Simulation summary

A $\mathrm{Sb_{Zr}}$ center in rock-salt ZrC (1 in every 16 substituted) was studied in r2SCAN+rVV10 (remark: doubtful: it includes the strain energy of another functional's geometry), where its substitution energy E$_{sub}$ equals 6.54 eV.

A $\mathrm{Si_{Ga}}$ center (8-fold site) in Ba-Ga-Al compound BaGa$_3$Al$_4$ [P4/mmm] (1 in every 24 substituted) was studied in SevenNet-0 (machine-learned potential), where its substitution energy E$_{sub}$ equals 0.23 eV.

Within DFT (r2SCAN), Ca substituting for Sn in alpha-SnS [Pnma] (1 in 16) is found to have a substitution energy E$_{sub}$ of -3.27 eV.

Within hybrid DFT (HSE06), a $\mathrm{Bi_{Te}}$ center in copper gallium telluride CuGa$_2$Te$_4$ [P$\bar{4}$2m] (1 in every 16 substituted) (remark: doubtful: it includes the strain energy of another functional's geometry) is found to have a substitution energy E$_{sub}$ of 0.47 eV.

A $\mathrm{Cd_{Si}}$ center in iron silicide Fe$_2$Si [P$\bar{3}$m1] (1 in every 12 substituted) was studied in DFT (PBEsol), where its substitution energy E$_{sub}$ equals 3.55 eV.

Within MACE-MPA-0 (machine-learned potential), a $\mathrm{Se_{O}}$ center in tausonite (SrTiO$_3$) (1 in every 24 substituted) (remark: doubtful: the cell's symmetry or starting geometry may have kept it from a lower structure) is found to have a substitution energy E$_{sub}$ of 5.96 eV.

A $\mathrm{Pd_{Ni}}$ center in Zr-Ni-In compound ZrNi$_4$In [F$\bar{4}$3m] (1 in every 16 substituted) was studied in r2SCAN+rVV10, where its substitution energy E$_{sub}$ equals -0.10 eV.

A $\mathrm{Ag_{Ni}}$ center in Pt-Ni-Cu compound PtNi$_2$Cu$_5$ [Pbam] (1 in every 8 substituted) was studied in SevenNet-0 (machine-learned potential), where its substitution energy E$_{sub}$ equals 0.33 eV.